SCAN gives Bi substituting for Si in α-cristobalite SiO2 in P41212 (1 in 8) a total spin moment m_s of the cell of 1 Bohr magnetons and a largest local magnetic moment (spin contribution) of 0.274 Bohr magnetons.
rSCAN gives Cr-site Mn (Mn_Cr) in cuprous chromite in #12 (1/8 substitution) a total spin moment m_s of the cell of 1 Bohr magnetons and a largest local magnetic moment (spin contribution) of 3.661 Bohr magnetons.
DFT-PBE gives a neutral S-on-Co antisite in CoSbS in P213 (24-atom cell) (remark: doubtful: the moment doesn't fit the electron count, so bands are partly filled on this k-mesh) a total spin moment m_s of the cell of 0.774 Bohr magnetons and a largest local magnetic moment (spin contribution) of 0.121 Bohr magnetons.
r2SCAN+rVV10 gives Mg-site Ag (Ag_Mg) (site 1 of 4) in ordered Mg0.875Zn0.125S in #65 (1/21 substitution) a total spin moment m_s of the cell of 1 Bohr magnetons and a largest local magnetic moment (spin contribution) of 0.252 Bohr magnetons.
DFT-PBEsol gives a neutral Y-site vacancy (V_Y) (site 2 of 2) in GaY2N3 (gallium yttrium nitride) in #156 (supercell size: 24 atoms) a total spin moment m_s of the cell of 3 Bohr magnetons and a largest local magnetic moment (spin contribution) of 0.456 Bohr magnetons.
DFT-PBEsol predicts that Si substituting for B (site 2 of 4) in B2AlN3 in P3m1 (6.25% Si) (remark: doubtful) has a total spin moment m_s of the cell of 0.125 Bohr magnetons and a largest local magnetic moment (spin contribution) of 0.002 Bohr magnetons.
DFT-PBE gives Ge-site Bi (Bi_Ge) (site 1 of 2) in HfZrGe2O8 in #82 (1/4 substitution) a total spin moment m_s of the cell of 0.951 Bohr magnetons and a largest local magnetic moment (spin contribution) of 0.175 Bohr magnetons.
revPBE+D3(BJ) gives Mg-site Li (Li_Mg) in CaMgF4 (calcium magnesium fluoride) in #65 (1/4 substitution) a total spin moment m_s of the cell of 1 Bohr magnetons and a largest local magnetic moment (spin contribution) of 0.187 Bohr magnetons.
DFT (LDA) gives O-site N (N_O) (next to 2 Hf and 1 Ti) in Hf2ZrTiO8 (hafnium zirconium titanium oxide) in #115 (1/16 substitution) a total spin moment m_s of the cell of 1 Bohr magnetons and a largest local magnetic moment (spin contribution) of 0.471 Bohr magnetons.
PBE+D3(BJ) predicts that K-site Sr (Sr_K) (site 2 of 3) in ordered KCl0.8Br0.2 in #166 (Sr doping level: 20%) (remark: doubtful) has a total spin moment m_s of the cell of 0.018 Bohr magnetons and a largest local magnetic moment (spin contribution) of 0.013 Bohr magnetons.
DFT-PBEsol gives a neutral Ba-site vacancy (V_Ba) (site 1 of 3) in 6H-Ba4Ta2O9 in #176 (supercell size: 30 atoms) (remark: doubtful) a total spin moment m_s of the cell of 0.000 Bohr magnetons and a largest local magnetic moment (spin contribution) of 0.000 Bohr magnetons.
DFT-PBEsol gives a neutral Fe-site vacancy (V_Fe) in CrFeO3 (chromium iron oxide) in #155 (supercell size: 40 atoms) a total spin moment m_s of the cell of 2.01 Bohr magnetons and a largest local magnetic moment (spin contribution) of 3.556 Bohr magnetons.
DFT-PBEsol gives B-site Ge (Ge_B) in B2Te5 in #87 (1/8 substitution) (remark: doubtful) a total spin moment m_s of the cell of 0.432 Bohr magnetons and a largest local magnetic moment (spin contribution) of 0.055 Bohr magnetons.
r2SCAN+rVV10 gives N-site Si (Si_N) in yttrium nitride in #194 (1/24 substitution) a total spin moment m_s of the cell of 1 Bohr magnetons and a largest local magnetic moment (spin contribution) of 0.307 Bohr magnetons.
DFT-PBE predicts that a neutral Ge-site vacancy (V_Ge) in ordered Ge1.5Si1.5N4 in #146 (supercell size: 28 atoms) has a total spin moment m_s of the cell of 4 Bohr magnetons and a largest local magnetic moment (spin contribution) of 0.832 Bohr magnetons.
DFT-PBE predicts that a neutral H interstitial defect (H_i) in fcc nickel (supercell size: 27 atoms) (remark: doubtful: the k-mesh, or the interpolation on it, may be too coarse) has a total spin moment m_s of the cell of 16.72 Bohr magnetons.
DFT-r2SCAN predicts that vanadium-site Mo (Mo_V) in sodium orthovanadate in #121 (biaxial ε_∥ = +2.4% on (001), doping level 1/4) has a total spin moment m_s of the cell of 1 Bohr magnetons and a largest local magnetic moment (spin contribution) of 0.366 Bohr magnetons.
LAK predicts that N substituting for O (site 3 of 3) in Ruddlesden–Popper Sr3Ti2O7 in I4/mmm (7.14% N) has a total spin moment m_s of the cell of 1 Bohr magnetons and a largest local magnetic moment (spin contribution) of 0.560 Bohr magnetons.
DFT-PBE gives a neutral B vacancy in w-BN in P63mc (under +2.4% of biaxial strain in the (0001) plane, 48-atom cell) a total spin moment m_s of the cell of 3 Bohr magnetons and a largest local magnetic moment (spin contribution) of 0.435 Bohr magnetons.
PBE+U predicts that Mn-site In (In_Mn) in β-manganese pyrovanadate in #12 (1/6 substitution) (remark: not the ground state) has a total spin moment m_s of the cell of 26 Bohr magnetons and a largest local magnetic moment (spin contribution) of 4.573 Bohr magnetons.
PBE+D3 predicts that Hg substituting for Na in nitratine (NaNO3) in R-3c (1 in 8) has a total spin moment m_s of the cell of 1 Bohr magnetons and a largest local magnetic moment (spin contribution) of 0.436 Bohr magnetons.
DFT-PBE gives a neutral H interstitial defect (H_i) in calcium metavanadate in #12 (supercell size: 27 atoms) a total spin moment m_s of the cell of 1 Bohr magnetons and a largest local magnetic moment (spin contribution) of 0.847 Bohr magnetons.
PBE+D3(BJ) gives neutral antisite Se on the W sublattice (Se_W) (next to 6 Se) in ordered WS0.5Se1.5 in #156 (supercell size: 24 atoms) (remark: doubtful) a total spin moment m_s of the cell of 0.268 Bohr magnetons and a largest local magnetic moment (spin contribution) of 0.048 Bohr magnetons.
r2SCAN+D3(BJ)-ATM gives N-site C (C_N) in wurtzite aluminum nitride in #186 (biaxial ε_∥ = +2.4% on (0001), doping level 1/24) a total spin moment m_s of the cell of 1 Bohr magnetons and a largest local magnetic moment (spin contribution) of 0.377 Bohr magnetons.
HSEsol predicts that Se-site As (As_Se) (site 2 of 4) in WSSe in #156 (1/12 substitution) (remark: doubtful) has a total spin moment m_s of the cell of 0.500 Bohr magnetons and a largest local magnetic moment (spin contribution) of 0.089 Bohr magnetons.
RPBE gives a neutral Si-site vacancy (V_Si) in hafnium silicate in #65 (supercell size: 24 atoms) a total spin moment m_s of the cell of 3.997 Bohr magnetons and a largest local magnetic moment (spin contribution) of 0.555 Bohr magnetons.
DFT-PBE predicts that In substituting for Mg in BaMg2Bi2 in P-3m1 (under +1.5% of biaxial strain in the (0001) plane, 16.7% In) (remark: doubtful) has a total spin moment m_s of the cell of 0.159 Bohr magnetons and a largest local magnetic moment (spin contribution) of 0.017 Bohr magnetons.
r2SCAN+rVV10 gives Zn-site Au (Au_Zn) in Mg2ZnO3 (magnesium zinc oxide) in #10 (1/8 substitution) a total spin moment m_s of the cell of 1 Bohr magnetons and a largest local magnetic moment (spin contribution) of 0.447 Bohr magnetons.
PBEsol+D3(BJ) predicts that a neutral Li interstitial defect (Li_i) in hexagonal zinc sulphide (supercell size: 36 atoms) (remark: doubtful) has a total spin moment m_s of the cell of 0.000 Bohr magnetons and a largest local magnetic moment (spin contribution) of 0.000 Bohr magnetons.
DFT-PBE predicts that a neutral Mg-site vacancy (V_Mg) in SrMgSeTe in #160 (supercell size: 28 atoms) (remark: doubtful) has a total spin moment m_s of the cell of 0.284 Bohr magnetons and a largest local magnetic moment (spin contribution) of 0.032 Bohr magnetons.
DFT-r2SCAN predicts that O-site N (N_O) (1-fold site) in Zn4SnSiO8 in #216 (1/32 substitution) has a total spin moment m_s of the cell of 1 Bohr magnetons and a largest local magnetic moment (spin contribution) of 0.395 Bohr magnetons.
mBJ gives a neutral Li interstitial in hexagonal LiO in P63/mmc (32-atom cell) a total spin moment m_s of the cell of 1 Bohr magnetons and a largest local magnetic moment (spin contribution) of 0.480 Bohr magnetons.